DFT results

Mg$_{3}$BN$_{3}$ (space group P4/mmm, No. 123), cadmium on the boron site (Cd$_{\mathrm{B}}$), 1 in 4 | r²SCAN (remark: doubtful) | computed largest energy gap near the Fermi level 1.406 eV
TiTa3O6 (space group R-3), neutral H interstitial, 40-atom cell | HSE06 | computed largest energy gap near the Fermi level 1.183 eV | computed energy gap between occupied and unoccupied states 0.000 eV